We ran r2SCAN meta-GGA on CaPPd in No. 26 and found that its bulk modulus B is 89 GPa.
We ran r2SCAN meta-GGA on Rh6ScZr in No. 194 and found that its absorptive part of the interband relative permittivity at 0.5 eV is 123, its absorptive part of the interband relative permittivity at 0.75 eV is 86, its absorptive part of the interband relative permittivity at 1 eV is 65, its absorptive part of the interband relative permittivity at 1.25 eV is 50, its absorptive part of the interband relative permittivity at 1.5 eV is 37 and its absorptive part of the interband relative permittivity at 2 eV is 22.
When CuLiNb2O6 in No. 146 is calculated with r2SCAN meta-GGA, the mean atomic volume is 11 Å3/atom.
We ran r2SCAN meta-GGA on AgAlV in No. 129 and found that its optical absorption per unit volume of a small spherical particle in water between 400 and 700 nm is 12 μm²/μm³ and its optical absorption per unit volume of a small spherical particle in water between 700 and 1350 nm is 5.1 μm²/μm³.
We ran HSE06 hybrid DFT on AgMnSnS4 in Imma and found that its theoretical VBM–CBM gap is 0.7 eV.
When K4(O2)Br3 in C2/c is calculated with r²SCAN+rVV10 shifted to the HSE06 gap, the refractive index at 29° from [001] at a wavelength of 589 nm is 1.55, the RI at 589 nm (along b) is 1.56 and the real part of the refractive index at 589 nm with the electric field 32° off the a axis is 1.58.
When Ba2MnO3F in P4/nmm is calculated with r²SCAN+U, the first-neighbor distance r(Mn–O) is 1.99 Å, the first-neighbor distance r(Ba–O) is 2.67 Å and the first-neighbor distance r(Ba–F) is 2.75 Å.
When Pd3ScSi2 in No. 12 is calculated with r2SCAN meta-GGA, the product of resistivity and electron mean free path along the least favourable axis is 28.2 ×10⁻¹⁶ Ω m².